Calculated properties

[r²SCAN+rVV10] MgPSe3 (0001) covered by WS2 (0001): work of separation = 0.28 J/m2, minimum distance across the interface d_min = 3.53 Å, interface dipole = 0.03 eV
[DFT-HSE06] Si→S substitution at the CoSi2(110)/Si(110) junction interface, 1.59 × 10¹⁴ atoms per square centimeter (remark: an idealized interface; the same calculation in r2SCAN failed its lab check): change in n-type Schottky barrier height (doped − undoped) = -0.09 eV
[r²SCAN+rVV10] BaAgSb (0001) covered by CdCN2 (11-20): work of separation = 1.32 J/m2, minimum distance across the interface d_min = 2.63 Å, interface dipole = 2.52 eV
[r²SCAN+rVV10] KNO3 (11-20) covered by MgCu2 (111): minimum distance across the interface d_min = 2.00 Å, interface dipole = -0.09 eV
[r²SCAN+rVV10] SrV2O6 (001) covered by Hf (0001) (remark: this method failed a lab check: work of separation): work of separation = 3.40 J/m2
[r²SCAN+rVV10 with HSE06 band edges] Xe (100)/Sb2Se3 (100) heterojunction: band offset VBM(Xe) − VBM(Sb2Se3) = -2.60 eV, band offset CBM(Xe) − CBM(Sb2Se3) = 3.03 eV
[r²SCAN+rVV10] ZnTiO3 (10−14)–Pt (111) interface: separation between the metal and substrate slabs = 1.68 Å
[HSE06 + spin-orbit coupling] Al0.1875Ga0.8125N/GaN on GaN(10−10) (remark: this method failed a lab check: barrier for holes): band offset VBM(Al0.1875Ga0.8125N) − VBM(GaN) = -0.096 eV
[r²SCAN with HSE06 band edges] crystalline TiWC2 on amorphous HfSiO4 with 2 O/nm² between them (remark: a learned potential made the glass; doubtful): p-type Schottky barrier = 3.353 eV
[r²SCAN with HSE06 band edges] crystalline HfC on amorphous Al2O3 with 7 O/nm² between them (remark: a learned potential made the glass; doubtful): p-type Schottky barrier = 4.167 eV
[r²SCAN with HSE06 band edges] Ca on Ge(110): n-type Schottky barrier = 0.56 eV, p-type Schottky barrier = 0.09 eV
[r²SCAN+rVV10] Zr (0001) covered by fcc Co (111): work of separation = 4.57 J/m2, minimum distance across the interface d_min = 2.49 Å, work function difference (Co minus Zr) = 0.87 eV
[r²SCAN+rVV10] monolayer α-In2Se3 (octahedral In down)/Nb (110) (remark: the sheet didn't stay whole): unrelaxed W_sep = 5.863 J/m2, sheet-to-surface distance = 1.929 Å, work function Φ of the contact = 4.699 eV, ΔE_vac on adding the sheet = 0.040 eV
[r²SCAN+rVV10] cubic CdS (111)A covered by Se (10-10): work of separation = 0.37 J/m2, minimum distance across the interface d_min = 2.95 Å, interface dipole = -0.33 eV
[r²SCAN+rVV10 with HSE06 band edges] monolayer ZrS2/Ti3C2Cl2 (remark: this method failed a lab check: a barrier's change between two contacts, against spectra): n-type Schottky barrier = 0.257 eV, p-type Schottky barrier = 1.729 eV
[HSE06 + spin-orbit coupling] interface of Zn0.1875Mg0.8125Se0.8125Te0.1875 with In0.4375Al0.25Ga0.3125As0.25P0.125Sb0.625, (110) orientation, at the in-plane lattice constant of GaSb: band offset VBM(Zn0.1875Mg0.8125Se0.8125Te0.1875) − VBM(In0.4375Al0.25Ga0.3125As0.25P0.125Sb0.625) = -1.570 eV, computed energy gap of Zn0.1875Mg0.8125Se0.8125Te0.1875 = 2.580 eV, computed energy gap of In0.4375Al0.25Ga0.3125As0.25P0.125Sb0.625 = 0.722 eV